formula  case  theory  remark  result
low-density non-crystalline InGaZnO<sub>4</sub> (mass density 5.53 g/cm³)  O atom (of a hydroxyl; neighbours Ga at 1.84 Å (which has 5 O), Zn at 1.95 Å (4 O); H at 0.962 Å; 0.96 Å from the defect) at interstitial H (charge -1; as a hydroxyl; nearest metals Ga at 2.4 Å, Zn at 2.5 Å, Ga at 2.7 Å, In at 2.9 Å and Zn at 3.0 Å)  LAK ΔSCF on r2SCAN geometries  a learned potential made the glass; metals trap two of the electrons, and in HSE06 such forms are almost never as stable as charge +1; includes a lasting rearrangement of the glass; without the cell's charged background, about 0.2 eV higher per unit of positive charge  ΔE<sub>B</sub>(O 1s) with respect to the pristine-film O average 1.59 eV
(101) face of alpha-cristobalite SiO<sub>2</sub> with 2.4 O-bound trimethylsilyl groups and 2.4 OH groups per square nanometre  O atom (in O4Ru; bonded to Ru, and to C of the surface) of reacted RuO4 (turned into CH3O4Ru (with CH3 from the slab, on Si)), at a coverage of 0.61/nm²  HSE06 ΔSCF on r2SCAN+rVV10 geometries  not checked against measurements; one of several forms of this termination; other products may be lower; less sure, as electrons probably drifted into a level that the hole pulls down  O 1s core-level shift with respect to Ru-bound O in gaseous RuO<sub>4</sub> -1.95 eV